According to PBEsol, the neutral point defect Va_Ba in monoclinic BaCuCrTe3 (P2_1/m) (24-atom supercell, elemental reference states) has a ΔEf of 3.70 eV. According to r2SCAN, a (11-20)-oriented surface of rhombohedral Sc3C (R-3m) (8.2 Å thick) has a calculated energy band gap of 0.00 eV. According to v2-sregTM, a (010)-oriented surface of orthorhombic SrS3 (strontium trisulfide) (Aea2) (4.0 Å thick) has a VBM depth below vacuum of 4.75 eV. At the ωB97X level, the neutral point defect W_S (site 1 of 5) in trigonal WMo2S5Te (P3m1) (calculated in a cell of 63 atoms) (remark: doubtful) shows a calculated max. energy gap near EF of 3.000 eV and a calculated energy separation between the highest filled and lowest empty states of 3.000 eV. According to M06-SX, Nb3In (Pm-3n) has an electronic density of states near the Fermi level (within about 0.4 eV) of 0.904 states/eV per atom. According to HSE06, a (10-10)-oriented surface of hexagonal Co5Ni (P-62m) (3.7 Å thick) (remark: doubtful: it includes the strain energy of another functional's geometry) has a surface energy γ of 1.47 J/m2. At the r2SCAN level, a (11-20)-oriented surface of hexagonal SrPtZn (P-6m2) (10.8 Å thick) shows an average nearest-neighbour interatomic distance of 2.700 Å, a film thickness measured between the outermost atomic centers of 8.729 Å and a shortest interatomic distance of 2.435 Å. According to PBEsol, the point defect Cu_Si (site 2 of 2) in alpha-strontium metasilicate (1 of 6 replaced) has a substitution energy E_sub of 9.69 eV. According to HSE06, the neutral point defect Va_N (site 2 of 4) in monoclinic ordered Sc0.5Al0.5N (P2/m) (48-atom supercell, elemental reference states) (remark: doubtful: it includes the strain energy of another functional's geometry) has a ΔEf of 4.33 eV. According to PBEsol, a (100)-oriented surface of orthorhombic VPt2Pd6 (Fmmm) (5.8 Å thick) has a surface energy γ of 2.15 J/m2. According to MACE-MPA-0 (machine-learned potential), a (11-20)-oriented surface of rhombohedral Hg3ZnSe2Te2 (R3m) (6.6 Å thick) has a surface energy γ of 0.09 J/m2. At the HSE06 level, a (100)-oriented surface of tetragonal FeCoNi3 (I4mm) (7.4 Å thick) shows a calculated energy band gap of 0.00 eV.